Simulation summary

1. Cs2PtBr2Cl4 in I4/mmm: r2SCAN+rVV10 NN Pt–Cl separation 2.34 Å, NN Pt–Br separation 2.49 Å, NN Cs–Cl separation 3.62 Å
2. Ba3Au2Sn7 in Cmmm: r²SCAN NN Au–Sn separation 2.72 Å, NN Ba–Sn separation 3.48 Å
3. KVPS5 in C2/m: r2SCAN+rVV10 NN P–S separation 1.99 Å, NN V–S separation 2.22 Å, NN K–S separation 3.18 Å
4. La6ScZn2 in C2/m: r²SCAN NN Sc–Zn separation 2.89 Å, NN La–Zn separation 3.17 Å, distance between nearest lanthanum atoms 3.33 Å
5. C12H17BO4S in P-1: r2SCAN+rVV10 NN C–H separation 1.08 Å, NN C–O separation 1.35 Å, NN B–O separation 1.37 Å, distance between nearest carbon atoms 1.37 Å, NN C–S separation 1.71 Å
6. Rb3ErAc2Se6 in C2/m: r2SCAN+rVV10 NN Er–Se separation 2.89 Å, NN Ac–Se separation 3.11 Å, NN Rb–Se separation 3.41 Å
7. Rb3V(PO4)2 in P-3m1: r2SCAN+U NN P–O separation 1.52 Å, NN V–O separation 2.03 Å, NN Rb–O separation 2.76 Å
8. Ce2O2(CN2) in P63/mmc: r²SCAN NN C–N separation 1.23 Å, NN Ce–O separation 2.36 Å
9. potassium electro-sodalite (K4Al3Si3O12): r²SCAN NN Si–O separation 1.62 Å, NN Al–O separation 1.74 Å, NN K–O separation 2.75 Å
10. AgPaSe3 in C2/m: r2SCAN+rVV10 NN Ag–Se separation 2.73 Å, NN Pa–Se separation 2.77 Å
11. Y4SiN3 in P63/mmc: r²SCAN NN Y–N separation 2.38 Å, NN Y–Si separation 3.01 Å
12. PuTcF7 in P21: r2SCAN+U NN Tc–F separation 1.93 Å, NN Pu–F separation 2.27 Å
13. GaAsO4·H2O in C2/c: r²SCAN NN H–O separation 1.01 Å, NN As–O separation 1.67 Å, NN Ga–O separation 1.89 Å
14. MnCo8 in I4/mmm: r²SCAN distance between nearest cobalt atoms 2.40 Å, NN Mn–Co separation 2.55 Å
15. Ta3FeRu2 in Cmmm: r²SCAN NN Ta–Fe separation 2.65 Å, NN Ta–Ru separation 2.71 Å
16. Mg5Pd4Cu in P4/mmm: r²SCAN NN Mg–Cu separation 2.72 Å, NN Mg–Pd separation 2.73 Å
17. Zr2Be2Zn in Cmmm: r²SCAN distance between nearest beryllium atoms 2.21 Å, NN Be–Zn separation 2.54 Å, NN Zr–Be separation 2.64 Å
18. Sc4AsSeS2 in P2/m: r²SCAN NN Sc–S separation 2.58 Å, NN Sc–As separation 2.68 Å, NN Sc–Se separation 2.75 Å
19. C17H18N2O in P-1: r2SCAN+rVV10 NN H–N separation 1.02 Å, NN C–H separation 1.08 Å, NN C–O separation 1.25 Å, NN C–N separation 1.35 Å, distance between nearest nitrogen atoms 1.38 Å
20. Cs3BaCa2I9 in P-3m1: r2SCAN+rVV10 NN Ca–I separation 3.04 Å, NN Ba–I separation 3.32 Å, NN Cs–I separation 4.16 Å
21. anti-Th3P4-type Tb4Bi3: r2SCAN+rVV10 NN Tb–Bi separation 3.14 Å
22. Rh5Ge2Si in Pbam: r²SCAN NN Rh–Si separation 2.35 Å, NN Rh–Ge separation 2.41 Å
23. BaSrBe2Cl8 in R-3: r2SCAN+rVV10 NN Be–Cl separation 2.00 Å, NN Sr–Cl separation 2.90 Å, NN Ba–Cl separation 3.32 Å
24. Y2Ru3Ga in R-3m: r²SCAN NN Ru–Ga separation 2.64 Å, NN Y–Ru separation 3.09 Å
25. Th6C3N2H in C2/m: r²SCAN NN Th–C separation 2.54 Å, NN Th–N separation 2.61 Å, NN Th–H separation 2.70 Å
26. SrScCu10 in Pmmm: r²SCAN distance between nearest copper atoms 2.42 Å, NN Sc–Cu separation 2.75 Å, NN Sr–Cu separation 2.98 Å
27. K5UO5 in C2/m: r2SCAN+U NN U–O separation 2.10 Å, NN K–O separation 2.58 Å
28. TlCuInF6 in Imma: r²SCAN NN Cu–F separation 1.85 Å, NN In–F separation 2.07 Å, NN Tl–F separation 2.69 Å
29. LaY2Ag6 in P6/mmm: r²SCAN distance between nearest silver atoms 2.69 Å, NN Y–Ag separation 3.24 Å, NN La–Ag separation 3.28 Å
30. CsBiVI6 in P312: r2SCAN+U+rVV10 NN V–I separation 2.87 Å, NN Bi–I separation 3.08 Å, NN Cs–I separation 3.77 Å
31. K3Bi(PO4)2 in P21/m: r²SCAN NN P–O separation 1.52 Å, NN Bi–O separation 2.36 Å, NN K–O separation 2.64 Å
32. Sc4Co2RuSn in R-3m: r²SCAN NN Sc–Ru separation 2.64 Å, NN Sc–Co separation 2.74 Å, NN Sc–Sn separation 2.93 Å